Ca6Si2O (Fm-3m), electrons / r2SCAN with spin–orbit coupling (remark: The undoped crystal's own electrons and holes change the coefficient by 10 μV/K or more up to 10¹⁸ per cm³ at 600 K and up to 10¹⁹ at 900 K, and the second set's often at heavier doping and lower temperature too. Those values hang on the gap, and on giving electrons and holes the same relaxation time. r2SCAN usually makes a gap too narrow. HSE06 gives these bands a gap of 0.73 eV) / maximum S²σ/τ at 600 K for abs(S) ≥ 100 μV/K 12 ×10¹⁰ W/(m K² s) / maximum S²σ/τ at 900 K for abs(S) ≥ 100 μV/K 22 ×10¹⁰ W/(m K² s)
monoclinic Bi7O5F11 (#5), free carriers (electrons) / HSE06 with spin–orbit coupling / maximum power factor per unit relaxation time (PF/τ) at 300 K 5.4 ×10¹⁰ W/(m K² s) / maximum power factor per unit relaxation time (PF/τ) at 600 K 9.8 ×10¹⁰ W/(m K² s) / maximum power factor per unit relaxation time (PF/τ) at 900 K 12 ×10¹⁰ W/(m K² s)
trigonal Al2MgH8 (#164), hole carriers / r2SCAN with spin–orbit coupling / maximum power factor per unit relaxation time (PF/τ) at 300 K 32 ×10¹⁰ W/(m K² s) / maximum power factor per unit relaxation time (PF/τ) at 600 K 71 ×10¹⁰ W/(m K² s) / maximum power factor per unit relaxation time (PF/τ) at 900 K 85 ×10¹⁰ W/(m K² s)
rhombohedral SmNaSe2 (#166), free carriers (electrons) / HSE06 / maximum power factor per unit relaxation time (PF/τ) at 300 K 12 ×10¹⁰ W/(m K² s) / maximum power factor per unit relaxation time (PF/τ) at 600 K 32 ×10¹⁰ W/(m K² s) / maximum power factor per unit relaxation time (PF/τ) at 900 K 57 ×10¹⁰ W/(m K² s)
monoclinic VOF3 (#14), hole carriers / HSE06 with spin–orbit coupling (remark: The holes are so heavy that they may hop rather than move in bands, which the calculation assumes) / maximum power factor per unit relaxation time (PF/τ) at 300 K 6.8 ×10¹⁰ W/(m K² s) / maximum power factor per unit relaxation time (PF/τ) at 600 K 6.3 ×10¹⁰ W/(m K² s) / maximum power factor per unit relaxation time (PF/τ) at 900 K 5.8 ×10¹⁰ W/(m K² s)
δ-GeS2, hole carriers / r2SCAN with spin–orbit coupling / maximum power factor per unit relaxation time (PF/τ) at 300 K 9.6 ×10¹⁰ W/(m K² s) / maximum power factor per unit relaxation time (PF/τ) at 600 K 9.8 ×10¹⁰ W/(m K² s) / maximum power factor per unit relaxation time (PF/τ) at 900 K 9.7 ×10¹⁰ W/(m K² s)
Na2Sb2(C2O4)F6 (C2/c), holes / r2SCAN with spin–orbit coupling / maximum power factor per unit relaxation time (PF/τ) at 300 K 7.1 ×10¹⁰ W/(m K² s) / maximum power factor per unit relaxation time (PF/τ) at 600 K 15 ×10¹⁰ W/(m K² s) / maximum power factor per unit relaxation time (PF/τ) at 900 K 21 ×10¹⁰ W/(m K² s)
rhombohedral ordered Hf0.75Zr0.25S2 (#166), free carriers (electrons) / r2SCAN with spin–orbit coupling (remark: The undoped crystal's own electrons and holes change the coefficient by 10 μV/K or more up to 10¹⁸ per cm³ at 900 K, and the second set's often at heavier doping and lower temperature too. Those values hang on the gap, and on giving electrons and holes the same relaxation time. r2SCAN usually makes a gap too narrow. HSE06 gives these bands a gap of 1.69 eV) / maximum power factor per unit relaxation time (PF/τ) at 300 K 14 ×10¹⁰ W/(m K² s) / maximum power factor per unit relaxation time (PF/τ) at 600 K 40 ×10¹⁰ W/(m K² s) / maximum power factor per unit relaxation time (PF/τ) at 900 K 69 ×10¹⁰ W/(m K² s)